transition-state theory on HSE06-D3(BJ)//r2SCAN+rVV10 run on H-terminated Si(111) (one H per surface Si atom), etch step (*Si)SiH(OH)2 + HF(g) → *SiH + SiHF(OH)2(g) (HF breaking the last Si-Si back bond), 1.15 nm² supercell (remark: r2SCAN+rVV10 missed its lab check on barriers) finished: log10 reaction rate (s⁻¹ per free site, from gas, 1 Torr, 25 °C) = -17.8, log10 reaction rate (s⁻¹ per free site, from gas, 1 Torr, 250 °C) = -9.2, log10 reaction rate (s⁻¹ per free site, from gas, 1 Torr, 600 °C) = -4.6, log₁₀ of the surface reaction rate constant k (s⁻¹) from the adsorbed state at 25 °C = -14.2, log₁₀ of the surface reaction rate constant k (s⁻¹) from the adsorbed state at 250 °C = -2.8, log₁₀ of the surface reaction rate constant k (s⁻¹) from the adsorbed state at 600 °C = 3.3
transition-state theory on ωB97M-V//r2SCAN+rVV10 with a CCSD(T) cluster correction run on low-cristobalite SiO₂(101) with 4.9 single silanol groups per square nanometre, reaction O-GaEt2* + H2O → O-GaEt(OH)* + C2H6 (co-reactant's ligand exchange; following O-H* + GaEt3 → O-GaEt2* + C2H6; the grafted Ga is bonded to one O and one OH of the surface), surface cell area 1.63 nm² (remark: r2SCAN+rVV10 missed its lab check on barriers) finished: base-10 logarithm of the per-site rate (s⁻¹, per free site) of barrier crossing from the gas at 1 Torr and 200 °C = -3.9, base-10 logarithm of the per-site rate (s⁻¹, per free site) of barrier crossing from the gas at 1 Torr and 300 °C = -3.0, base-10 logarithm of the per-site rate (s⁻¹, per free site) of barrier crossing from the gas at 1 Torr and 400 °C = -2.3, log10 k (s⁻¹) for barrier crossing from the adsorbed state, 100 °C = -5.3, log10 k (s⁻¹) for barrier crossing from the adsorbed state, 200 °C = -1.7, log10 k (s⁻¹) for barrier crossing from the adsorbed state, 300 °C = 0.6